Q: What does transition-state theory on HSE06-D3(BJ)//r2SCAN+rVV10 give for the reaction O-W(NtBu)2(NMe2)* + H2O → O-W(NtBu)(NHtBu)(NMe2)(OH)* (addition across a double bond; following O-H* + W(NtBu)2(NMe2)2 → O-W(NtBu)2(NMe2)* + HNMe2; the grafted W is bonded to one O of the surface) on hydroxylated α-cristobalite SiO<sub>2</sub>(101) (single silanols, 4.9 OH/nm²) (simulation box cross-sectional area: 1.63 nm2) (remark: not checked against measurements)?
A: The lg(k/s⁻¹) for passage over the barrier from the adsorbed state at 300 °C is 7.5 and the lg(k/s⁻¹) for passage over the barrier from the adsorbed state at 400 °C is 8.2.